DFT results

According to r2SCAN, the (210) surface plane of tetragonal BaMg₁₁ (I4₁/amd) has a surface energy of 0.74 J/m². According to r²SCAN+rVV10, the (110) surface of Sr8P5F (I-4) has a surface energy of 0.68 J/m². At the r²SCAN+rVV10 level, the (112̄0) surface plane of trigonal SrInSnH (P3m1) shows a surface energy of 0.79 J/m². At the PBEsol level, the (001) surface of Ti2GeSi3 (C2221) shows a surface energy of 2.04 J/m². According to r2SCAN, the (011̄1) surface plane of trigonal Zr₃Co (P3̄m1) has a surface energy of 1.48 J/m². At the r2SCAN level, the (010) surface of Bi14O20(SO4) (Cm) shows a surface energy of 0.64 J/m². At the r²SCAN+rVV10 level, the (103) surface plane of tetragonal Tb₂AgZn (P4/mmm) shows a surface energy of 1.42 J/m². According to r2SCAN, the (0001) surface plane of trigonal Ta₂TeS₃ (P3m1) has a surface energy of 0.05 J/m².